Computed values

Crystal & Space group & Theory & Formation energy [eV per atom] \\
\hline
MnPd$_6$Au$_3$ & Pbam & r²SCAN & -0.17 \\
InGa$_{14}$Sn & Amm2 & r²SCAN & 0.10 \\
Fe$_3$Pt$_2$ & Fdd2 & r²SCAN & -0.18 \\
Li$_2$Tl$_2$SeS$_3$ & C2 & r²SCAN & -0.76 \\
MgCdCr$_4$O$_8$ & F$\bar{4}$3m & r2SCAN+U & -2.36 \\
Ca6Co5O15 & C2 & r2SCAN+U & -2.13 \\
Tl$_2$MgV$_3$F$_{12}$ & C2/m & r2SCAN+U & -3.02 \\
Sc$_{11}$Ni$_4$Zn$_9$ & Cmmm & r²SCAN & -0.44 \\
Cu2InSnSe4 & I-42m & r2SCAN+rVV10 & -0.37 \\
PaHTe & P$\bar{6}$m2 & r²SCAN & -0.84 \\
Ti$_2$NiPd$_9$ & P4/mmm & r²SCAN & -0.45 \\
CaLa$_4$Ru$_2$ & P2$_1$/m & r²SCAN & -0.20 \\